formula  space group  system  functional  remark  result
Ta2MgO6  C2/m  -  r²SCAN  doubtful  hole mass (harmonic mean over directions) 2.824 m_e
CaNi2P2  I4/mmm  -  r²SCAN  -  volume 14.1 Å³/atom
InAg5  C2/m  -  PET-OMat-S (machine-learned potential)  -  lowest optical phonon at the zone centre (negative if imaginary) 59.22 cm⁻¹
Ba2Sb2O7  Imma  -  r²SCAN  without LO-TO splitting  highest zone-center phonon 735 cm-1
GaZnTiLi  Pmmm  -  vdW-DF-cx  -  density of states within about 0.2 eV of the Fermi level 0.528 states/eV per atom; mean Fermi velocity 3.902 10⁵ m/s
Al2In2AsSb3  P-4m2  constrained to the In2Al2PSb3 lattice  r²SCAN  -  computed band gap 0.83 eV
NiPd2Ta  P4/mmm  -  HSE12s  -  magnetic moment 0.27 μB/atom
CuFe4Cr  F-43m  -  GGA-PBEsol  doubtful  computed band gap 0.00 eV
Y2In2AlN5  R-3m  -  MACE-MPA-0 (machine-learned potential)  -  volume 12.8 Å³/atom
RuNiZr4  I422  -  GGA-PBEsol  -  lowest optical phonon at the zone centre (negative if imaginary) 45.04 cm⁻¹
CoPSe  Pmn21  -  HISS  doubtful  computed smallest direct gap 2.208 eV
ordered Sr0.5Ca0.5As  P-6m2  -  HSE  -  highest zone-centre vibration of the computed cell 230.6 cm⁻¹